First-principles data

compound	case	method	remark	Hill bulk modulus [GPa]	Hill shear modulus [GPa]
m-Hf₀.₅Zr₀.₅O₂ (space group P21/c) with substitutional Gd at 6.25% and Ga at 6.25% of cation sites plus charge-compensating vacancies at 3.12% of O sites	stress-free, Hf₁₄Zr₁₄Gd₂Ga₂O₆₂ SQS supercell, one configuration	r²SCAN+rVV10	not checked against measurements	169	79
polar orthorhombic ZrO₂ (Pca21) with clustered Ce dopants on 12.5% of the cation sites	Zr₂₈Ce₄O₆₄ supercell, zero stress	r²SCAN+rVV10	not checked against measurements	207	99
polar orthorhombic ZrO₂ (space group 29) with a cation-site Te fraction of 6.25%	stress-free, Zr₃₀Te₂O₆₄ SQS supercell, one configuration	LDA	not checked against measurements	218	106
polar orthorhombic HfO₂ (space group 29) with a cation-site Ce fraction of 37.5%	stress-free, Hf₂₀Ce₁₂O₆₄ SQS supercell, one configuration	r²SCAN+rVV10	not checked against measurements; the polar phase is strongly distorted	186	83
polar orthorhombic HfO₂ (space group 29) with a cation-site C fraction of 3.12%	stress-free, Hf₃₁CO₆₄ SQS supercell, one configuration	HSE06	not checked against measurements	209	109
Ni-substituted polar orthorhombic ZrO₂ with Ni on 6.25% of cation sites and 3.12% of the O sites vacant to compensate it	stress-free, Zr₃₀Ni₂O₆₂ SQS supercell, one configuration	HSE06	not checked against measurements	192	89
polar orthorhombic (Pca21) ZrO2 with Gd on 6.25% of the cation sites and F on 3.12% of the anion sites	stress-free, one quasi-random Zr30Gd2O62F2 cell	LDA	not checked against measurements	220	104
tetragonal (P42/nmc) HfO₂ co-doped with Gd on 12.5% and Ce on 6.25% of the cation sites, with compensating vacancies on 3.12% of the O sites	stress-free, Hf₂₆Gd₄Ce₂O₆₂ SQS supercell, one configuration	r²SCAN+rVV10	not checked against measurements; the tetragonal cell is distorted, and is tetragonal only on average	205	75